With PBEsol ΔSCF on r2SCAN+rVV10 geometries, we obtain for a surface Zr atom (bonded to 6 O, and to O of the adsorbate; 1.7 Å below the adsorbate-free surface's top heavy atom) beside intact adsorbed acetone on hydroxylated monoclinic ZrO2(-111) surface (4.5 bridging OH/nm²) (coverage 0.75 per nm²) (remark: its lab check passed, but had no case like this; a bond of the surface opens; less sure for a transition metal in a compound) a core-level Zr 3d5/2 binding-energy shift (relative to the substrate's own line) of -0.12 eV.